Task: estimate the r2SCAN+rVV10//rev-vdW-DF2 result for the reaction SiF2I2(a) → SiF2I(a) + I(a) on PtSi(011), Si termination, b < a < c axis convention (remark: not checked against measurements).
Answer: reaction energy with each species adsorbed separately -1.76 eV

Q: What does PBEsol ΔSCF on r2SCAN+rVV10 geometries give for a surface Si atom (bonded to 2 Si and 3 Ti, and to 2 C of the adsorbate; 0.1 Å below the adsorbate-free surface's top heavy atom) beside intact adsorbed CoCp(CO)2 on bare C54-TiSi2(001) (coverage 0.64 per nm²) (remark: its lab check passed, but had no case like this; the thin slab distorts; the surface is metastable, as it has a lower form; at best metastable, as a reacted form is lower; a bond of the surface opens)?
A: The Si 2p3/2 core-electron binding energy (CEBE) from E_F on a scale anchored to one measured line is 99.63 eV and the Si 2p3/2 core-level shift with respect to the substrate line is 0.48 eV.

Q: What does r2SCAN+rVV10 give for one Ar atom in hydrogenated amorphous silicon carbide (SiC:H) with 42% H (modelled as Si40C44H60) (at one cell's bottleneck, centred 1.6 Å from the nearest atom of the undisturbed glass, closest contact Ar to H 2.02 Å) (remark: not checked against measurements; the glass is a bond-switching model)?
A: The permeation energy barrier ΔE_perm (top of the easiest pathway through the glass, with the free gas as zero) is 1.36 eV, the migration barrier from the lowest-energy site to the highest saddle point on the most favorable path through the glass is 1.30 eV and the ΔZPE (permeation barrier) is 0.03 eV.

Q: What does rev-vdW-DF2 give for Sn_5 on graphene (putative global minimum, unreacted with the surface) (remark: the same calculation in r2SCAN+rVV10 missed its lab check)?
A: The cluster binding energy per atom vs. separated adatoms on the surface (positive = bound) is 2.09 eV, the energy to remove one atom from the cluster as an isolated adatom is 2.56 eV and the E_frag (3 + 2 atoms, fragments adsorbed) is 3.78 eV.

Task: estimate the PBEsol on r2SCAN+rVV10 geometries result for V_Ga–O_N at the 180° (21-30) DW in w-GaN (IDB* wall with one kink per 2.5 unit cells, moving by kink propagation, q = -2, defect sites (0.333, 0.667, 0) and (-0.333, 0.333, 0) in the non-polar parent cell, wall area per defect 87 Å²) (remark: not checked against measurements; uncorrected for its images' field, which can attract the wall).
Answer: defect–domain-wall binding energy (positive = attractive) 0.579 eV and absolute energy difference between the two domains 0.000 eV

Task: estimate the scalar-relativistic CCSD(T) result for the isolated neutral Xe–Pt diatomic system (lowest electronic state found, head-on collision, vs. center-of-mass energy) (remark: not checked against measurements; lacks spin-orbit coupling, which matters here).
Answer: apsis of the collision at 1 eV 2.081 Å, apsis of the collision at 3 eV 1.962 Å, apsis of the collision at 10 eV 1.767 Å, apsis of the collision at 30 eV 1.545 Å and apsis of the collision at 100 eV 1.277 Å

Q: What does HSE06 (partly with r2SCAN force constants) + T-matrix and Boltzmann transport give for Zn on the Si site in zinc-blende GeSi (ordered model, q = -2, n_def = 1×10²⁰ cm⁻³, without phonon-carrier scattering) (remark: the same calculation in r2SCAN missed its lab check on dopants that give free carriers; the real, disordered material conducts heat much less well)?
A: The loss of lattice thermal conductivity (LTC) at room temperature is 55 % and the additional thermal resistivity at room temperature is 9.2 m K/kW.

Task: estimate the PBE0-D3(BJ) result for the gas-phase reaction Zr(NEt2)4 + H2S → Zr(NEt2)3(SH) + HNEt2.
Answer: absolute value of the TS imaginary frequency 391 cm-1, d_TS(S-H), breaking bond 1.496 Å, d_TS(Zr-N), breaking bond 2.170 Å, forming N-H bond length in the transition state 1.554 Å and forming Zr-S bond length in the transition state 3.276 Å